Calculated properties

[GLLB-SC] ordered Hf0.5Zr0.5S2 (No. 115): average electron effective mass = 0.51 m_e
[PBE+D3(BJ)] ordered In0.25Ga0.75Se (No. 8), +2.25% [100] uniaxial strain, lateral dimensions fixed: average electron effective mass = 0.11 m_e
[DFT (PBEsol)] ordered LiGa0.5Al0.5O2 (No. 12), ε_biax = +1.5% in the (010) plane: average electron effective mass = 0.46 m_e
[DFT (PBE)] SnSrHf2O6 (Amm2) (remark: doubtful): average electron effective mass = 1.02 m_e
[DFT (PBEsol)] ordered Ga0.5Al0.5P0.5Sb0.5 (No. 24), [100], [001] shear strain component = +1.8%: average electron effective mass = 0.09 m_e
[DFT (PBE)] ordered Ga0.5Al0.5P0.25As0.75 (No. 8), +1% axial strain in the [100] direction: average electron effective mass = 0.09 m_e
[DFT (PBEsol)] pyrite-type CdSe2 (Pa-3), +2% biaxial strain in the (001) plane, other dimensions held: average electron effective mass = 0.39 m_e
[DFT-LDA] LiNbO3 (lithium niobate) (No. 12), +1.6% axial strain in the [010] direction: average electron effective mass = 1.28 m_e
[DFT (PBEsol)] ordered WS1.5Se0.5, two-dimensional structure (remark: doubtful): average electron effective mass = 0.39 m_e
[DFT (r2SCAN)] CsCuH2O2 (No. 5): average electron effective mass = 0.69 m_e
[rev-vdW-DF2] Ga2InBN4 (No. 156): average electron effective mass = 0.17 m_e
[LAK] spherocobaltite (cobalt carbonate): average electron effective mass = 2.44 m_e
[DFT-LDA] Tl2TeCl6 (Fm-3m), +1% uniaxial strain along [001]: average electron effective mass = 0.43 m_e
[SCAN] Ge3N2O3 (Cmc21): average electron effective mass = 0.21 m_e
[PBE+D3(BJ)] zinc-blende aluminum phosphide (No. 216), ε_biax = -1.6% in the (001) plane: average electron effective mass = 0.32 m_e
[DFT-LDA] KNbO3 (potassium niobate) (No. 99), -0.75% axial strain in the [110] direction (remark: doubtful): average electron effective mass = 0.40 m_e
[DFT (PBE)] rock-salt lithium bromide, pressurized to 1.5 GPa: average electron effective mass = 0.34 m_e
[rSCAN] BiSbSeTe2, two-dimensional structure: average electron effective mass = 0.11 m_e
[DFT (PBE)] ordered ZnS0.5Se0.5 (No. 115), ε_biax = +1.5% in the (001) plane: average electron effective mass = 0.12 m_e
[DFT (PBEsol)] anatase hafnium oxide (No. 141), pressurized to 9 GPa: average electron effective mass = 0.55 m_e
[DFT (PBEsol)] Ag3PS3 (No. 161): average electron effective mass = 0.45 m_e
[DFT (PBE)] ordered BaZr0.5Ti0.5O3 (No. 38), (001) biaxial strain, ε∥ = +3%, ε⊥ = 0: average electron effective mass = 1.16 m_e
[DFT (PBEsol)] 8H-zinc sulfide: average electron effective mass = 0.17 m_e [expt.: ZnS (phase not stated): electron mass 0.27 m_e (300 K, zincblende and wurtzite not distinguished)]
[DFT (PBEsol)] ordered Ba0.5Sr0.5TiO3 (No. 25), +1.6% axial strain in the [001] direction: average electron effective mass = 0.67 m_e
[mBJ] chalcopyrite zinc silicon arsenide: average electron effective mass = 0.38 m_e
[vdW-DF-cx] tetragonal BaO2 (I4/mmm): average electron effective mass = 0.54 m_e
[TPSS] CdSnSi2O6 (No. 15), ε_biax = +1.2% in the (001) plane: average electron effective mass = 1.68 m_e
[MS2] BVO4 (No. 82), pressurized to 2 GPa (remark: doubtful): average electron effective mass = 4.16 m_e
[r2SCAN+rVV10] SrCaHfZrO6 (F-43m), at 12 GPa: average electron effective mass = 0.49 m_e
[DFT (PBEsol)] ordered HfSn0.5Si0.5O4 (No. 119): average electron effective mass = 0.53 m_e
[DFT (PBEsol)] SnPbO3 (No. 38), ε_biax = -1.2% in the (001) plane: average electron effective mass = 0.27 m_e
[r2SCAN+D3(BJ)] AlSe (aluminum monoselenide) (No. 12): average electron effective mass = 0.44 m_e